PBEsol on HSE06 geometries gives Ga on In's site in bixbyite In2O3 (Ia-3) (charge +1, spin 1/2, on the In site with 6 O at a mean 2.18 Å, about C1 symmetry, nucleus: In with 6 O at 2.11 to 2.26 Å, 4.81 Å from the atom with the most spin) a quadrupolar coupling constant CQ of ¹¹⁵In of -155 MHz and an integrated spin magnetization in the atom's Voronoi volume of 0.001 electrons.